TiIrGe (P-6m2) (+1.5% uniaxial strain along [0001]) was studied in r2SCAN, where its lattice constant a equals 4.245 Å, its lattice constant c equals 2.908 Å, its density equals 11.44 g/cm³, its mean distance to the nearest neighbour equals 2.584 Å, its shortest distance from Ti to its first shell of neighbours equals 2.850 Å and its longest distance from Ti to its first shell of neighbours equals 2.908 Å. Within PBEsol, InB3N4 (P-43m) (+2% (111) biaxial strain, out-of-plane dimension fixed) is found to have an energy relative to the unstrained cell of 11.99 meV/atom and a mean in-plane stress, positive in tension of 12.02 GPa. CaMg2Sb2 (P-3m1) (+1% biaxial strain in the (0001) plane) was studied in PET-OMat-S (machine-learned potential), where its energy relative to the unstrained cell equals 1.620 meV/atom and its mean in-plane stress, positive in tension equals 0.885 GPa. Within PBEsol, SrGa2Si2 (P-3m1) (remark: without LO-TO splitting) is found to have a highest zone-center phonon frequency of 317 cm-1. Within LDA, Ag2CdPbS4 (I-42m) (remark: without LO-TO splitting) is found to have a highest zone-center phonon frequency of 293 cm-1. Within r²SCAN+rVV10, BeZnAt4 (C2) (remark: doubtful: it includes the strain energy of another functional's geometry) is found to have an energy of mixing from BeAt2 and ZnAt2 in the Ibam structure of 7.144 meV/atom. Within r²SCAN+SOC, HfZrVN2 (R3m) (on the lattice of HfZrNbN2) is found to have a calculated band gap of 0.00 eV. Within r²SCAN+D3(BJ), IrTeCl (P3m1) (remark: without LO-TO splitting) is found to have a highest zone-center phonon frequency of 240 cm-1. Sc2TiZn (P4/mmm) was studied in HSE06, where its volume equals 19.9 Å³/atom. MgYInSiO6 (R3) was studied in PBEsol, where its longitudinal speed of sound in a polycrystal equals 7.074 km/s, its transverse speed of sound in a polycrystal equals 3.943 km/s and its elastic Debye temperature equals 601.9 K. Pd3CuAg2O6 (P2/m) was studied in SevenNet-0 (machine-learned potential), where its formation energy equals -0.39 eV/atom. Within PBEsol, Zr2Pt2GaSb (I-42d) (+0.8% uniaxial deformation along [110]) is found to have a calculated smallest direct gap of 1.054 eV. FePtF6 (R-3) was studied in PET-OMat-S (machine-learned potential), where its elastic constant C44 equals 36.60 GPa, its Poisson's ratio (Hill average) equals 0.225, its longitudinal speed of sound in a polycrystal equals 3.279 km/s, its transverse speed of sound in a polycrystal equals 1.952 km/s and its elastic Debye temperature equals 269.5 K. Within HSE06, TiV2SiC4 (P3m1) is found to have a density of states within about 0.2 eV of the Fermi level of 0.202 states/eV per atom, a shear modulus (Hill average) of 80.80 GPa, a Young's modulus (Hill average) of 215.0 GPa, an elastic constant C11 of 341.5 GPa, an elastic constant C12 of 145.7 GPa and an elastic constant C13 of 146.8 GPa. Within PET-MAD-S 1.6 (machine-learned potential), WZrTa2Ge2 (I4mm) is found to have a lowest optical phonon at the zone centre (negative if imaginary) of 75.57 cm⁻¹. Within r²SCAN+D3(BJ), ordered Mg0.75Cd0.25S0.25Se0.25Te0.5 (Cm) (1 GPa) is found to have a calculated band gap of 2.09 eV.